1. NiHf2O5 [Cmcm, no. 63]: r2SCAN+U enthalpy of formation -3.13 eV atom⁻¹
2. Y2HfS5 [Pnma, no. 62]: r2SCAN+rVV10 volumetric mass density 5.36 g/cm³, cohesive energy per atom 6.05 eV atom⁻¹